DFT results

[r²SCAN+rVV10//rev-vdW-DF2] cleavage of SiCl3N(C(CH3)(NCH(CH3)2))(CH(CH3)2)* into N,N'-diisopropylacetamidinate (iPr-amd*) and SiCl3* on Ni/Si-terminated NiSi(010) in the b < a < c setting, iPr-amd: N,N'-diisopropylacetamidinate (remark: the same calculation in rev-vdW-DF2 missed its lab check; a lower, chelated state may have been missed; the path may rise further; only an estimate, as no saddle converged): intrinsic activation energy of the surface step, from the adsorbed reactant = 1.00 eV
[r²SCAN+rVV10//rev-vdW-DF2] elementary step CH3CH2I* → CH2CH2I* + H* on CO-covered Mo(110) with 10.7 preadsorbed CO per nm², 1.12 nm² cell (remark: the same calculation in rev-vdW-DF2 missed its lab check on clean surfaces' barriers; the barrier may be too high, as the path starts above the reactants' lowest state; further bonds break past the saddle): intrinsic activation energy of the surface step, from the adsorbed reactant = 1.25 eV, reverse activation barrier from the separately adsorbed products = 0.61 eV, saddle-point energy with respect to the gaseous reactant = 0.60 eV
[optB88-vdW//rev-vdW-DF2] the reaction CH3C(CH)C(CH)CH3* → CH3C(C)C(CH)CH3* + H* on Al/Ru-terminated RuAl(110) (remark: the same calculation in rev-vdW-DF2 missed its lab check): intrinsic activation energy of the surface step, from the adsorbed reactant = 0.15 eV
[rev-vdW-DF2] the reaction CH3OH* → CH3O* + H* on Ru(0001) precovered with 0.6 cymene per nm², 1.59 nm² cell, cymene: p-cymene (remark: this method missed its lab check on clean surfaces' barriers): intrinsic activation energy of the surface step, from the adsorbed reactant = 0.67 eV, reverse activation barrier from the separately adsorbed products = 1.30 eV
[optB88-vdW//rev-vdW-DF2] the reaction Si2Cl6* → 2 SiCl3* on Si-terminated PtSi(011) (axes b < a < c) precovered with 17.7 Pt per nm², 1.58 nm² cell (remark: the same calculation in rev-vdW-DF2 missed its lab check on clean surfaces' barriers; a lower path, on which other bonds change too, may exist; only an estimate, as no saddle converged): intrinsic activation energy of the surface step, from the adsorbed reactant = 0.56 eV, saddle-point energy with respect to the gaseous reactant = -0.37 eV
[RPBE//rev-vdW-DF2] reaction AlH(iPr-amd)* → AlH* + iPr-amd* on Al/Cu-terminated η2-CuAl(001) (axes b < c < a), iPr-amd: N,N'-diisopropylacetamidinate (remark: the barrier may be far too high, as the path may not begin at the reactant's lowest pose): intrinsic activation energy of the surface step, from the adsorbed reactant = 0.76 eV
[r²SCAN+rVV10//rev-vdW-DF2] reaction Rh(C2H4)2(Cp)* → Rh(C2H4)2* + (Cp)* on Rh(111) precovered with 10.2 O per nm², 1.57 nm² cell (remark: the same calculation in rev-vdW-DF2 missed its lab check on clean surfaces' barriers; includes a transfer of charge that depends on the cell, and is probably overstated; the barrier may be too high, as the path starts above the reactants' lowest state; DFT didn't follow the whole path; the slab's lower magnetic state isn't used): intrinsic activation energy of the surface step, from the adsorbed reactant = 1.38 eV
[rev-vdW-DF2] the reaction Co(tmeda)Cl2* → Co(tmeda)Cl* + Cl* on Si-terminated CoSi2(111) precovered with 6.1 Co per nm², 1.49 nm² cell, tmeda: tetramethylethylenediamine (remark: this method missed its lab check on clean surfaces' barriers; an adsorbed state may be short-lived; the saddle has no imaginary mode on a rigid slab): intrinsic activation energy of the surface step, from the adsorbed reactant = 0.02 eV